Calculated properties

Compound, System, Functional, Remark, Result
amorphous In-Zn mixed oxide with a molar In-to-Zn ratio of 1:5, "O atom (neighbours Zn at 1.95 Å (which has 4 O), Zn at 1.98 Å (4 O), In at 2.13 Å (5 O), In at 2.28 Å (5 O); 2.48 Å from the defect) at an O vacancy (charge 0; the missing O was bonded to 2 In and 2 Zn; nearest metals Zn at 1.7 Å, In at 1.9 Å, In at 2.3 Å, Zn at 2.3 Å and Zn at 2.9 Å)", LAK with a full core hole on r²SCAN geometries, such values missed their lab check; a learned potential made the glass; it may ionize in a larger cell, "O K-edge XANES onset shift (same atom, with defect minus without) -0.15 eV; change in oxygen K-edge X-ray absorption centroid energy from that of the same atom without the defect -0.21 eV"
amorphous InGaZnO_x (In/Ga/Zn molar ratio 4/1/1), "O atom (neighbours In at 2.03 Å (which has 4 O), Zn at 2.07 Å (5 O), In at 2.08 Å (5 O); 2.81 Å from the defect) at an O vacancy (charge 0; the missing O was bonded to 4 In; nearest metals In at 2.0 Å, In at 2.1 Å, In at 2.5 Å, In at 2.7 Å and Ga at 3.4 Å)", r²SCAN with half a core hole, such values missed their lab check; a learned potential made the glass, "O K-edge XANES onset shift (same atom, with defect minus without) -0.57 eV; change in oxygen K-edge X-ray absorption centroid energy from that of the same atom without the defect -0.17 eV"
amorphous Ga-Zn mixed oxide with a molar Ga-to-Zn ratio of 1:2, "O atom (of a hydroxyl; neighbours Ga at 1.89 Å (which has 4 O), Zn at 2.03 Å (4 O); H at 0.999 Å; 1.0 Å from the defect) at interstitial H (charge +1; as a hydroxyl; nearest metals Ga at 2.4 Å, Zn at 2.4 Å, Zn at 2.5 Å, Zn at 2.9 Å and Zn at 3.0 Å)", LAK with a full core hole on r²SCAN geometries, such values missed their lab check; a learned potential made the glass; includes a lasting rearrangement of the glass, "O K-edge XANES onset shift (same atom, with defect minus without) 1.28 eV; change in oxygen K-edge X-ray absorption centroid energy from that of the same atom without the defect 1.24 eV"
amorphous form of Ga2O3, "O atom (of a hydroxyl; neighbours Ga at 1.88 Å (which has 4 O), Ga at 1.96 Å (6 O); H at 0.978 Å; 0.98 Å from the defect) at interstitial H (charge +1; as a hydroxyl; nearest metals Ga at 2.4 Å, Ga at 2.5 Å, Ga at 2.5 Å, Ga at 2.6 Å and Ga at 3.0 Å)", r²SCAN with half a core hole, such values missed their lab check; a learned potential made the glass, "O K-edge XANES onset shift (same atom, with defect minus without) 2.29 eV; change in oxygen K-edge X-ray absorption centroid energy from that of the same atom without the defect 1.32 eV"
amorphous In-Ga oxide (In:Ga = 1:2), "O atom (of a hydroxyl; neighbours Ga at 1.92 Å (which has 4 O), In at 2.13 Å (6 O); H at 0.976 Å; 0.98 Å from the defect) at interstitial H (charge +1; as a hydroxyl; nearest metals Ga at 2.5 Å, In at 2.6 Å, Ga at 2.7 Å, Ga at 2.8 Å and In at 3.2 Å)", r²SCAN with half a core hole, such values missed their lab check; a learned potential made the glass, "O K-edge XANES onset shift (same atom, with defect minus without) 2.27 eV; change in oxygen K-edge X-ray absorption centroid energy from that of the same atom without the defect 1.58 eV"
amorphous InGaZnO_x (In/Ga/Zn molar ratio 3/1/1), "O atom (neighbours In at 2.01 Å (which has 4 O), In at 2.14 Å (5 O), In at 2.24 Å (6 O); 2.52 Å from the defect) at an O vacancy (charge 0; the missing O was bonded to 2 In and 1 Ga; nearest metals In at 1.6 Å, Ga at 1.7 Å, In at 2.2 Å, In at 3.1 Å and Zn at 3.5 Å)", r²SCAN with a full core hole, such values missed their lab check; a learned potential made the glass, "O K-edge XANES onset shift (same atom, with defect minus without) -0.26 eV; change in oxygen K-edge X-ray absorption centroid energy from that of the same atom without the defect -0.20 eV"
amorphous InGaZnO_x (In/Ga/Zn molar ratio 1/1/2), "O atom (of a hydroxyl; neighbours Ga at 1.85 Å (which has 4 O), In at 2.16 Å (5 O); H at 0.990 Å; 0.99 Å from the defect) at interstitial H (charge +1; as a hydroxyl; nearest metals Ga at 2.4 Å, Ga at 2.6 Å, In at 2.8 Å, Zn at 3.1 Å and In at 3.3 Å)", r²SCAN with half a core hole, such values missed their lab check; a learned potential made the glass, "O K-edge XANES onset shift (same atom, with defect minus without) 2.52 eV; change in oxygen K-edge X-ray absorption centroid energy from that of the same atom without the defect 1.29 eV"
amorphous In-Zn mixed oxide with a molar In-to-Zn ratio of 1:2, "O atom (neighbours Zn at 1.88 Å (which has 3 O), Zn at 1.99 Å (4 O), Zn at 2.14 Å (4 O), In at 2.20 Å (6 O); 3.05 Å from the defect) at an O vacancy (charge +2; the missing O was bonded to 4 Zn; nearest metals Zn at 2.0 Å, Zn at 2.1 Å, Zn at 2.3 Å, Zn at 2.5 Å and Zn at 3.5 Å)", LAK with a full core hole on r²SCAN geometries, such values missed their lab check; a learned potential made the glass; includes a lasting rearrangement of the glass, "O K-edge XANES onset shift (same atom, with defect minus without) -0.58 eV; change in oxygen K-edge X-ray absorption centroid energy from that of the same atom without the defect 0.02 eV"
amorphous InGaZnO_x (In/Ga/Zn molar ratio 2/1/1), O atom (of those within 4 Å) whose 1s level changes most at an O vacancy (charge +2), r²SCAN with half a core hole, such values missed their lab check; a learned potential made the glass; some sites aren't minima in HSE06; some sites include a lasting rearrangement of the glass, "average defect-induced shift in the oxygen K-edge absorption onset over the 3 sites with 2 In and 2 Zn bonded neighbours, each referenced to the same atom without the defect -0.26 eV; average defect-induced shift in the oxygen K-edge absorption onset over the 3 sites with 3 In and 1 Ga bonded neighbours, each referenced to the same atom without the defect -0.20 eV; O K-edge XAS onset shift versus the same atom in the defect-free cell, averaged over 6 sites with 1 In, 1 Ga and 1 Zn neighbours -0.23 eV; mean O K-edge XAS centroid shift over 34 sites, relative to the same atom in the defect-free structure -0.14 eV; shift of the intensity-weighted mean energy of the oxygen K-edge absorption from the same atom's defect-free value, minimum over 34 sites -0.60 eV; defect-induced shift of the O K-edge XAS centroid for the same atom (highest of 34 sites) 0.62 eV"
reduced-density amorphous InGaZnO4 (ρ = 5.24 g cm⁻³), "O atom (of a hydroxyl; neighbours Ga at 1.86 Å (which has 4 O), Ga at 1.93 Å (4 O); H at 0.997 Å; 1.0 Å from the defect) at interstitial H (charge +1; as a hydroxyl; nearest metals Ga at 2.4 Å, Ga at 2.5 Å, Zn at 2.9 Å, Zn at 3.1 Å and Ga at 3.2 Å)", LAK with a full core hole on r²SCAN geometries, such values missed their lab check; a learned potential made the glass, "O K-edge XANES onset shift (same atom, with defect minus without) 1.65 eV; change in oxygen K-edge X-ray absorption centroid energy from that of the same atom without the defect 1.17 eV"
amorphous form of In2O3, "O atom (neighbours In at 2.08 Å (which has 5 O), In at 2.20 Å (6 O), In at 2.29 Å (5 O), In at 2.45 Å (6 O); 2.32 Å from the defect) at an O vacancy (charge +2; the missing O was bonded to 4 In; nearest metals In at 2.5 Å, In at 2.5 Å, In at 2.5 Å, In at 2.7 Å and In at 3.5 Å)", r²SCAN with a full core hole, such values missed their lab check; a learned potential made the glass, "O K-edge XANES onset shift (same atom, with defect minus without) -0.75 eV; change in oxygen K-edge X-ray absorption centroid energy from that of the same atom without the defect -0.32 eV"
amorphous Ga-Zn oxide (Ga:Zn = 2:1), "O atom (of a hydroxyl; neighbours Ga at 1.92 Å (which has 4 O), Ga at 1.94 Å (5 O); H at 0.990 Å; 0.99 Å from the defect) at interstitial H (charge +1; as a hydroxyl; nearest metals Ga at 2.4 Å, Ga at 2.4 Å, Ga at 2.6 Å, Ga at 2.9 Å and Ga at 2.9 Å)", r²SCAN with a full core hole, such values missed their lab check; a learned potential made the glass; includes a lasting rearrangement of the glass, "O K-edge XANES onset shift (same atom, with defect minus without) 1.76 eV; change in oxygen K-edge X-ray absorption centroid energy from that of the same atom without the defect 0.94 eV"
amorphous InGaZnO_x (In/Ga/Zn molar ratio 4/2/3), "O atom (of a hydroxyl; neighbours Ga at 2.11 Å (which has 6 O), In at 2.18 Å (6 O), In at 2.51 Å (6 O); H at 1.008 Å; 1.01 Å from the defect) at interstitial H (charge +1; as a hydroxyl; nearest metals Ga at 2.5 Å, In at 2.5 Å, In at 2.6 Å, Ga at 2.7 Å and In at 2.8 Å)", LAK with a full core hole on r²SCAN geometries, such values missed their lab check; a learned potential made the glass, "O K-edge XANES onset shift (same atom, with defect minus without) 1.53 eV; change in oxygen K-edge X-ray absorption centroid energy from that of the same atom without the defect 1.02 eV"
amorphous In-Zn mixed oxide with a molar In-to-Zn ratio of 2:1, "O atom (neighbours In at 2.10 Å (which has 5 O), In at 2.12 Å (4 O), Zn at 2.18 Å (4 O), In at 2.27 Å (5 O); 2.89 Å from the defect) at an O vacancy (charge 0; the missing O was bonded to 3 In and 1 Zn; nearest metals In at 1.2 Å, In at 2.2 Å, In at 2.4 Å, Zn at 2.6 Å and In at 3.6 Å)", LAK with a full core hole on r²SCAN geometries, such values missed their lab check; a learned potential made the glass; it may ionize in a larger cell, "O K-edge XANES onset shift (same atom, with defect minus without) -0.01 eV; change in oxygen K-edge X-ray absorption centroid energy from that of the same atom without the defect -0.10 eV"
amorphous In-Ga mixed oxide with a molar In-to-Ga ratio of 2:1, "O atom (neighbours Ga at 1.95 Å (which has 4 O), In at 2.23 Å (6 O), In at 2.24 Å (5 O), In at 2.35 Å (6 O); 2.42 Å from the defect) at an O vacancy (charge 0; the missing O was bonded to 2 In and 1 Ga; nearest metals In at 1.9 Å, In at 2.1 Å, Ga at 2.2 Å, In at 3.6 Å and In at 3.6 Å)", r²SCAN with half a core hole, such values missed their lab check; a learned potential made the glass; it may ionize in a larger cell, "O K-edge XANES onset shift (same atom, with defect minus without) -0.75 eV; change in oxygen K-edge X-ray absorption centroid energy from that of the same atom without the defect -0.39 eV"
amorphous In-Zn mixed oxide with a molar In-to-Zn ratio of 5:1, "O atom (of a hydroxyl; neighbours Zn at 2.01 Å (which has 4 O), In at 2.17 Å (5 O); H at 0.968 Å; 0.97 Å from the defect) at interstitial H (charge +1; as a hydroxyl; nearest metals Zn at 2.4 Å, In at 2.7 Å, In at 2.8 Å, In at 3.0 Å and In at 3.5 Å)", LAK with a full core hole on r²SCAN geometries, such values missed their lab check; a learned potential made the glass, "O K-edge XANES onset shift (same atom, with defect minus without) 2.15 eV; change in oxygen K-edge X-ray absorption centroid energy from that of the same atom without the defect 0.79 eV"
amorphous InGaZnO_x (In/Ga/Zn molar ratio 3/2/1), "O atom (neighbours Ga at 1.84 Å (which has 4 O), Zn at 1.96 Å (4 O), In at 2.04 Å (4 O); 2.72 Å from the defect) at an O vacancy (charge +2; the missing O was bonded to 2 In and 1 Zn; nearest metals In at 2.3 Å, In at 2.6 Å, Zn at 2.8 Å, Ga at 2.9 Å and Ga at 3.4 Å)", r²SCAN with half a core hole, such values missed their lab check; a learned potential made the glass, "O K-edge XANES onset shift (same atom, with defect minus without) -0.55 eV; change in oxygen K-edge X-ray absorption centroid energy from that of the same atom without the defect -0.27 eV"
amorphous InGaZnO_x (In/Ga/Zn molar ratio 1/2/1), "O atom (neighbours Ga at 1.75 Å (which has 3 O), Zn at 1.98 Å (4 O), In at 2.25 Å (6 O); 3.41 Å from the defect) at an O vacancy (charge +2; the missing O was bonded to 2 In and 1 Ga; nearest metals Ga at 2.4 Å, In at 2.4 Å, In at 2.4 Å, Zn at 3.0 Å and In at 3.6 Å)", r²SCAN with half a core hole, such values missed their lab check; a learned potential made the glass, "O K-edge XANES onset shift (same atom, with defect minus without) -1.58 eV; change in oxygen K-edge X-ray absorption centroid energy from that of the same atom without the defect -0.03 eV"
amorphous InGaZnO_x (In/Ga/Zn molar ratio 2/3/1), "O atom (neighbours Ga at 1.87 Å (which has 4 O), Zn at 1.89 Å (4 O), In at 2.15 Å (6 O), In at 2.20 Å (6 O); 3.97 Å from the defect) at an O vacancy (charge 0; the missing O was bonded to 1 In and 2 Ga; nearest metals In at 1.3 Å, Ga at 1.8 Å, Ga at 2.4 Å, In at 3.3 Å and Zn at 3.5 Å)", r²SCAN with half a core hole, such values missed their lab check; a learned potential made the glass, "O K-edge XANES onset shift (same atom, with defect minus without) 0.47 eV; change in oxygen K-edge X-ray absorption centroid energy from that of the same atom without the defect 0.04 eV"
amorphous InGaZnO_x (In/Ga/Zn molar ratio 5/1/6), hydroxyl's O at interstitial H (charge +1), LAK with a full core hole on r²SCAN geometries, such values missed their lab check; a learned potential made the glass; some sites aren't minima in HSE06; some sites include a lasting rearrangement of the glass, "average defect-induced shift in the oxygen K-edge absorption onset over the 11 sites with 2 In and 1 Zn bonded neighbours, each referenced to the same atom without the defect 1.91 eV; shift of the O K-edge absorption onset relative to the same atom without the defect, mean over the 7 sites bonded to 3 In 2.08 eV; average defect-induced shift in the oxygen K-edge absorption onset over the 8 sites with 1 In and 2 Zn bonded neighbours, each referenced to the same atom without the defect 1.93 eV; mean O K-edge XAS centroid shift over 30 sites, relative to the same atom in the defect-free structure 0.96 eV; shift of the intensity-weighted mean energy of the oxygen K-edge absorption from the same atom's defect-free value, minimum over 30 sites 0.62 eV; defect-induced shift of the O K-edge XAS centroid for the same atom (highest of 30 sites) 1.61 eV"
amorphous In-Ga oxide (In:Ga = 1:5), "O atom (neighbours Ga at 1.88 Å (which has 4 O), Ga at 1.90 Å (4 O), Ga at 1.93 Å (4 O); 3.81 Å from the defect) at an O vacancy (charge +2; the missing O was bonded to 3 Ga; nearest metals Ga at 1.7 Å, Ga at 2.1 Å, Ga at 2.2 Å, Ga at 2.5 Å and Ga at 3.3 Å)", r²SCAN with a full core hole, such values missed their lab check; a learned potential made the glass, "O K-edge XANES onset shift (same atom, with defect minus without) 0.67 eV; change in oxygen K-edge X-ray absorption centroid energy from that of the same atom without the defect -0.23 eV"
amorphous In-Ga-Zn oxide (In:Ga:Zn = 1:3:2), "O atom (of a hydroxyl; neighbours Zn at 2.08 Å (which has 4 O), Zn at 2.08 Å (4 O), In at 2.17 Å (6 O); H at 0.987 Å; 0.99 Å from the defect) at interstitial H (charge +1; as a hydroxyl; nearest metals Zn at 2.5 Å, Zn at 2.5 Å, In at 2.6 Å, In at 2.7 Å and In at 2.8 Å)", r²SCAN with a full core hole, such values missed their lab check; a learned potential made the glass, "O K-edge XANES onset shift (same atom, with defect minus without) 2.23 eV; change in oxygen K-edge X-ray absorption centroid energy from that of the same atom without the defect 0.95 eV"
amorphous InGaZnO_x (In/Ga/Zn molar ratio 10/1/1), "O atom (of a hydroxyl; neighbours In at 2.01 Å (which has 5 O), In at 2.16 Å (6 O), In at 2.49 Å (5 O); H at 1.043 Å; 1.04 Å from the defect) at interstitial H (charge +1; as a hydroxyl; nearest metals In at 2.5 Å, In at 2.6 Å, In at 2.6 Å, In at 2.7 Å and In at 3.2 Å)", r²SCAN with a full core hole, such values missed their lab check; a learned potential made the glass, "O K-edge XANES onset shift (same atom, with defect minus without) 1.73 eV; change in oxygen K-edge X-ray absorption centroid energy from that of the same atom without the defect 1.24 eV"
amorphous Ga-Zn mixed oxide with a molar Ga-to-Zn ratio of 5:1, "O atom (of a hydroxyl; neighbours Ga at 1.82 Å (which has 4 O), Ga at 1.97 Å (6 O); H at 0.979 Å; 0.98 Å from the defect) at interstitial H (charge +1; as a hydroxyl; nearest metals Ga at 2.3 Å, Ga at 2.4 Å, Ga at 2.5 Å, Ga at 2.5 Å and Ga at 3.1 Å)", LAK with a full core hole on r²SCAN geometries, such values missed their lab check; a learned potential made the glass, "O K-edge XANES onset shift (same atom, with defect minus without) 1.98 eV; change in oxygen K-edge X-ray absorption centroid energy from that of the same atom without the defect 0.88 eV"
amorphous InGaZnO_x (In/Ga/Zn molar ratio 1/3/6), O atom (of those within 4 Å) whose 1s level changes most at an O vacancy (charge +2), LAK with a full core hole on r²SCAN geometries, such values missed their lab check; a learned potential made the glass; some sites aren't minima in HSE06; most sites include a lasting rearrangement of the glass, "shift in the O K-edge absorption threshold from that of the same atom with no defect, average of 37 sites -0.17 eV; displacement of the oxygen K-edge absorption threshold energy from the same atom's defect-free value, minimum over 37 sites -1.20 eV; O K-edge XANES onset shift vs. the same atom without the defect (max of 37 sites) 0.37 eV; SD (1σ) of the shift in O K-edge XANES onset energy over 37 sites 0.42 eV; average defect-induced shift in the oxygen K-edge absorption onset over the 4 sites with 2 Ga and 1 Zn bonded neighbours, each referenced to the same atom without the defect -0.22 eV; average defect-induced shift in the oxygen K-edge absorption onset over the 3 sites with 2 Ga and 2 Zn bonded neighbours, each referenced to the same atom without the defect 0.19 eV"
amorphous Ga-Zn mixed oxide with a molar Ga-to-Zn ratio of 1:5, "O atom (of a hydroxyl; neighbours Zn at 2.06 Å (which has 4 O), Zn at 2.14 Å (5 O), Ga at 2.15 Å (5 O); H at 0.970 Å; 0.97 Å from the defect) at interstitial H (charge +1; as a hydroxyl; nearest metals Zn at 2.5 Å, Zn at 2.5 Å, Ga at 2.7 Å, Zn at 2.9 Å and Zn at 3.3 Å)", r²SCAN with half a core hole, such values missed their lab check; a learned potential made the glass, "O K-edge XANES onset shift (same atom, with defect minus without) 1.79 eV; change in oxygen K-edge X-ray absorption centroid energy from that of the same atom without the defect 0.99 eV"
amorphous InGaZnO_x (In/Ga/Zn molar ratio 2/1/3), "O atom (neighbours Zn at 1.98 Å (which has 4 O), In at 2.05 Å (4 O), In at 2.22 Å (6 O); 2.28 Å from the defect) at an O vacancy (charge +2; the missing O was bonded to 3 In and 1 Zn; nearest metals Zn at 2.1 Å, In at 2.2 Å, In at 2.4 Å, In at 2.6 Å and In at 3.5 Å)", LAK with a full core hole on r²SCAN geometries, such values missed their lab check; a learned potential made the glass; includes a lasting rearrangement of the glass, "O K-edge XANES onset shift (same atom, with defect minus without) -0.12 eV; change in oxygen K-edge X-ray absorption centroid energy from that of the same atom without the defect -0.26 eV"
amorphous In-Zn mixed oxide with a molar In-to-Zn ratio of 1:1, "O atom (neighbours Zn at 1.91 Å (which has 4 O), Zn at 2.00 Å (4 O), Zn at 2.01 Å (4 O), In at 2.13 Å (4 O); 2.89 Å from the defect) at an O vacancy (charge 0; the missing O was bonded to 1 In and 2 Zn; nearest metals Zn at 1.4 Å, Zn at 1.7 Å, In at 1.9 Å, Zn at 3.4 Å and Zn at 3.5 Å)", r²SCAN with half a core hole, such values missed their lab check; a learned potential made the glass, "O K-edge XANES onset shift (same atom, with defect minus without) -0.12 eV; change in oxygen K-edge X-ray absorption centroid energy from that of the same atom without the defect -0.14 eV"
amorphous In-Ga mixed oxide with a molar In-to-Ga ratio of 1:1, "O atom (neighbours Ga at 1.90 Å (which has 4 O), Ga at 1.93 Å (4 O), Ga at 1.98 Å (5 O); 2.38 Å from the defect) at an O vacancy (charge 0; the missing O was bonded to 3 Ga; nearest metals Ga at 1.5 Å, Ga at 1.6 Å, Ga at 2.4 Å, In at 3.4 Å and Ga at 3.4 Å)", r²SCAN with a full core hole, such values missed their lab check; a learned potential made the glass, "O K-edge XANES onset shift (same atom, with defect minus without) -0.32 eV; change in oxygen K-edge X-ray absorption centroid energy from that of the same atom without the defect -0.24 eV"
amorphous In-Ga mixed oxide with a molar In-to-Ga ratio of 3:1, "O atom (neighbours Ga at 1.98 Å (which has 4 O), Ga at 2.08 Å (5 O), In at 2.24 Å (5 O), In at 2.29 Å (5 O); 2.19 Å from the defect) at an O vacancy (charge +2; the missing O was bonded to 2 In and 1 Ga; nearest metals In at 2.3 Å, Ga at 2.3 Å, In at 2.4 Å, Ga at 3.2 Å and In at 3.4 Å)", r²SCAN with a full core hole, such values missed their lab check; a learned potential made the glass; includes a lasting rearrangement of the glass, "O K-edge XANES onset shift (same atom, with defect minus without) -0.20 eV; change in oxygen K-edge X-ray absorption centroid energy from that of the same atom without the defect -0.37 eV"